Computed values

## Sr3Ag2 (R-3), neutral Ag vacancy, 30-atom cell
r2SCAN results
mean outward relaxation of the nearest neighbours around the defect: 0.032 Å
maximum change in position of a host atom: 0.166 Å

## WMoS3Se, As substituting for S (site 2 of 3) in a sheet, 8.33% As
HSE06 results
remark: doubtful
work function φ: 5.79 eV